crystal & symmetry & system & functional & result \\
\hline
orthorhombic Ni$_{4}$SiGe$_{3}$ & Pmn2$_{1}$ & +3% uniaxial strain along [001], other dimensions held & r2SCAN & average nearest-neighbor distance ⟨d$_{NN}$⟩ 2.328 Å; minimum distance from Si to its nearest neighbors 2.277 Å; maximum distance from Si to its first-shell neighbors 2.437 Å \\
monoclinic NbWMoS$_{6}$ & Cm & -1% biaxial strain in the (100) plane & PBE+D3(BJ) & density of electronic states g(E) within roughly 0.2 eV on either side of the Fermi level 0.347 states/eV per atom; strain energy 1.901 meV/atom; mean in-plane stress σ$_{∥}$ (positive = tensile) -1.589 GPa \\
rhombohedral Cd$_{2}$SeTe & R3m & - & r²SCAN+D3(BJ) & mean atomic volume 31 Å³ per atom \\
trigonal CdZn$_{3}$O$_{4}$ & P3m1 & - & PET-OMAD-S (machine-learned potential) & C44 24.94 GPa; polycrystalline Poisson's ratio ν (Hill average) 0.389; longitudinal wave velocity of the polycrystalline aggregate 5.309 km s⁻¹; transverse wave speed c$_{T}$ in a polycrystalline solid 2.266 km s⁻¹; Debye temperature Θ$_{D}$ from the average sound velocity 326.1 K \\